NaSr2LaTe4 (P2/m)
functional: DFT (r2SCAN)
formation energy: -1.83 eV atom⁻¹

monoclinic In3GaSb4Se4 (No. 8)
functional: r2SCAN+D3(BJ)
formation energy: -0.41 eV atom⁻¹

rhombohedral NaAuICl (No. 160)
functional: SevenNet-0 (machine-learned potential)
formation energy: -0.94 eV atom⁻¹

AgInC4N4 (P-43m)
functional: DFT (r2SCAN)
formation energy: 0.44 eV atom⁻¹

hexagonal SrAuSn (No. 194)
functional: MACE-MPA-0 (machine-learned potential)
formation energy: -0.71 eV atom⁻¹

orthorhombic Ga2BiSbSe8 (No. 65)
functional: hybrid DFT (HSE06)
formation energy: -0.01 eV atom⁻¹

orthorhombic Pd2CuAl (No. 65)
functional: RPA@r2SCAN
formation energy: -0.63 eV atom⁻¹

Ti6HfTa2In3 (Cmmm)
functional: hybrid DFT (HSE06)
formation energy: -0.12 eV atom⁻¹

tetragonal AgCu2SbO4 (No. 121)
functional: SevenNet-l3i5 (machine-learned potential)
remark: doubtful: it relaxed to a cell whose proportions differ from the given one's by over 8%
formation energy: -0.59 eV atom⁻¹

orthorhombic Mg2PtO4 (No. 55)
functional: DFT (r2SCAN)
formation energy: -1.97 eV atom⁻¹

trigonal LuCuSSe (No. 156)
functional: DFT (PBEsol)
formation energy: -1.27 eV atom⁻¹

trigonal SrCu2Te2 (No. 164)
functional: hybrid DFT (HSE06)
formation energy: -0.87 eV atom⁻¹

B4Al2PSb5 (P3m1)
functional: DFT (LDA)
formation energy: 0.22 eV atom⁻¹

rhombohedral La3Zn3Si2Ge (No. 155)
functional: hybrid DFT (HSE06)
formation energy: -0.74 eV atom⁻¹

cubic Rb2TeI6
functional: AM05
formation energy: -1.03 eV atom⁻¹

tetragonal ScGaAlN3 (No. 107)
functional: hybrid DFT (HSE06)
formation energy: -1.11 eV atom⁻¹

monoclinic Ag2Cu3Al2 (No. 12)
functional: r2SCAN-L
remark: doubtful: it includes the strain energy of another functional's geometry
formation energy: -0.08 eV atom⁻¹

ZrS2 (Pca21)
functional: MACE-MPA-0 (machine-learned potential)
formation energy: -1.40 eV atom⁻¹
expt.: ZrS2 (P-3m1): formation enthalpy -138 kcal/mol (298 K)

delta′-NbN
functional: DFT (LDA)
formation energy: -1.59 eV atom⁻¹
expt.: NbN (ε, hexagonal, P63/mmc): formation enthalpy -234 kJ/mol

CdMg2SeTe2 (C222)
functional: PBEsol+D3
remark: doubtful: it includes the strain energy of another functional's geometry
formation energy: -0.72 eV atom⁻¹

trigonal InAl5P3Sb3 (No. 156)
functional: MS1
formation energy: -0.34 eV atom⁻¹

orthorhombic BaCO3 (No. 44)
functional: RPA@r2SCAN
formation energy: -2.39 eV atom⁻¹
expt.: BaCO3 (Pnma): formation enthalpy -1216 kJ/mol, or -2.521 eV/atom (298 K)

rhombohedral HgCd4Se5 (No. 160)
functional: DFT (PBEsol)
formation energy: -0.50 eV atom⁻¹

rhombohedral In2Al5P3As4 (No. 160)
functional: DFT (LDA)
formation energy: -0.43 eV atom⁻¹

trigonal SnGe2Si5 (No. 156)
functional: DFT (LDA)
formation energy: 0.08 eV atom⁻¹

tetragonal Al3P2As (No. 119)
functional: PET-OMat-S (machine-learned potential)
formation energy: -0.57 eV atom⁻¹

Ga5As2Sb3 (R-3m)
functional: DFT (r2SCAN)
formation energy: 0.02 eV atom⁻¹

rhombohedral Sc4Al3N7 (No. 160)
functional: vdW-DF3-opt2
remark: doubtful: it includes the strain energy of another functional's geometry
formation energy: -1.78 eV atom⁻¹

orthorhombic Hf2Pb2CGe3 (No. 25)
functional: MS2
remark: doubtful: it includes the strain energy of another functional's geometry
formation energy: 0.50 eV atom⁻¹

Cu4Sb (I4/m)
functional: MACE-MPA-0 (machine-learned potential)
formation energy: 0.06 eV atom⁻¹

emplectite (CuBiS2)
functional: DFT (r2SCAN)
formation energy: -0.38 eV atom⁻¹
expt.: formation enthalpy -138.2 kJ/mol (298 K, EMF)

cubic YSc3P4 (No. 221)
functional: vdW-DF3-opt1
formation energy: -1.59 eV atom⁻¹